First-principles data

TcCl3 in R-3m, Ru on the Tc site (RuTc), substituted fraction x = 1/6
functional: r2SCAN+D3(BJ)
remark: doubtful: the cells may be in different spin or electronic states, so their differences needn't come from the stated change
substitution energy E_sub: 0.93 eV

Sc4C2SbP in P-6m2, Sn on the Sb site (SnSb), substituted fraction x = 1/4
functional: r2SCAN+SOC
remark: doubtful: it includes the strain energy of another functional's geometry
substitution energy E_sub: 0.29 eV

In5AlP4Sb2 in P3m1, Sn on the Sb site (SnSb) (site 1 of 2), substituted fraction x = 1/6
functional: PBEsol
substitution energy E_sub: 0.36 eV

Rb3FeO3 in C2/m, N substituting for O (5-fold site), 1 in 12
functional: AM05
remark: doubtful: it includes the strain energy of another functional's geometry
substitution energy E_sub: 3.14 eV

B1 InP, Ta on the In site (TaIn), substituted fraction x = 1/16
functional: PBEsol
substitution energy E_sub: -0.73 eV

TiVS3 in P21/m, P substituting for S (4-fold site), 1 in 18
functional: r2SCAN+SOC
remark: doubtful: it includes the strain energy of another functional's geometry
substitution energy E_sub: 1.41 eV

Ti8Co2PdSb4 in C2, Ta on the Ti site (TaTi), substituted fraction x = 1/16
functional: HSE06
remark: doubtful: it includes the strain energy of another functional's geometry
substitution energy E_sub: 0.54 eV

rhombohedral Sb2Te3 in R-3m, Ga on the Sb site (GaSb), substituted fraction x = 1/14
functional: rVV10
substitution energy E_sub: 0.08 eV

Ga6AlSb7 in Imm2, In on the Ga site (InGa) (site 2 of 3), substituted fraction x = 1/12
functional: TM
remark: doubtful: it includes the strain energy of another functional's geometry
substitution energy E_sub: 0.21 eV

D022 Pd3In, Co on the Pd site (CoPd) (site 1 of 2), substituted fraction x = 1/24
functional: r2SCAN+rVV10
remark: doubtful: the cell isn't fully relaxed
substitution energy E_sub: 0.75 eV

orthorhombic RuB2, Ca on the Ru site (CaRu), substituted fraction x = 1/8
functional: LDA
remark: doubtful: it includes the strain energy of another functional's geometry
substitution energy E_sub: 4.24 eV

delafossite ScCuO2 in R-3m, Te on the Cu site (TeCu), substituted fraction x = 1/7
functional: PBEsol
substitution energy E_sub: 0.68 eV

In4Ga3As3Sb4 in P1, P on the As site (PAs) (next to 4 In), substituted fraction x = 1/6
functional: r2SCAN
substitution energy E_sub: 0.08 eV

Co2Al5 in P63/mmc, Ti on the Al site (TiAl) (next to 6 Al and 6 Co), substituted fraction x = 1/20
functional: LDA
remark: doubtful: it includes the strain energy of another functional's geometry
substitution energy E_sub: 0.26 eV

NiCu6Zn in P4/mmm, Li on the Cu site (LiCu) (site 1 of 2), substituted fraction x = 1/24
functional: r2SCAN
substitution energy E_sub: -0.05 eV

Ba2BiI in R-3m, Ca substituting for Ba, 1 in 14
functional: HSE06
remark: doubtful: it includes the strain energy of another functional's geometry
substitution energy E_sub: 0.58 eV

La2ZnPtO6 in C2/m, Ga on the Zn site (GaZn), substituted fraction x = 1/4
functional: r2SCAN+D3(BJ)-ATM
substitution energy E_sub: 0.09 eV

Pb2ZrNbO6 in R3m, Bi substituting for Pb (site 1 of 2), 1 in 8
functional: r2SCAN
remark: doubtful: a missing or small moment may come from starting with too little spin, or none
substitution energy E_sub: 0.89 eV

CdAlSbSe in R3m, Sn on the Sb site (SnSb), substituted fraction x = 1/16
functional: GAM
remark: doubtful: it includes the strain energy of another functional's geometry
substitution energy E_sub: 1.39 eV

C15 TiCr2, Lu on the Ti site (LuTi), substituted fraction x = 1/8
functional: r2SCAN+rVV10+SOC
substitution energy E_sub: 1.56 eV

InAsS in P21/m, Te on the As site (TeAs), substituted fraction x = 1/8
functional: r2SCAN
substitution energy E_sub: 0.35 eV

Ir3Cu4Al3 in P-1, Ag substituting for Cu (next to 4 Al, 4 Cu and 3 Ir), 1 in 12
functional: OFR2
substitution energy E_sub: 0.46 eV

AgSn2 in I4/mmm, Pb on the Sn site (PbSn), substituted fraction x = 1/18
functional: r2SCAN
substitution energy E_sub: -0.20 eV

Ba3Ti2PbO9 in P-3m1, Cl on the O site (ClO) (next to 2 Ti), substituted fraction x = 1/18
functional: SevenNet-l3i5 (machine-learned potential)
substitution energy E_sub: 1.65 eV

Y2Pd5Cu5 in Pmmm, Zr on the Y site (ZrY) (18-fold site), substituted fraction x = 1/4
functional: PBEsol
substitution energy E_sub: 1.24 eV

CaMg3Al8 in P3m1, Ga on the Al site (GaAl) (site 4 of 4), substituted fraction x = 1/24
functional: PET-OMat-S (machine-learned potential)
substitution energy E_sub: -0.10 eV

Hf2Zr2S3Se5 in P1, Br on the Se site (BrSe) (site 4 of 5), substituted fraction x = 1/10
functional: r2SCAN+D3(BJ)
substitution energy E_sub: -0.20 eV

Cu2Sn in P4/nmm, Bi on the Sn site (BiSn), substituted fraction x = 1/8
functional: r2SCAN+SOC
remark: doubtful
substitution energy E_sub: 0.61 eV

Hf3Ta4NbC8 in P2/m, Zr on the Ta site (ZrTa) (site 1 of 3), substituted fraction x = 1/8
functional: r2SCAN
substitution energy E_sub: -0.48 eV

CrFeRh14 in P4/mmm, Cu on the Rh site (CuRh) (site 2 of 5), substituted fraction x = 1/28
functional: PET-OMat-S (machine-learned potential)
substitution energy E_sub: -0.02 eV

YbF3 in Pnma, Br on the F site (BrF) (2-fold site), substituted fraction x = 1/24
functional: r2SCAN
substitution energy E_sub: 5.06 eV

Al2BP2As in P3m1, Sb on the As site (SbAs) (next to 4 Al), substituted fraction x = 1/8
functional: r2SCAN
substitution energy E_sub: 1.75 eV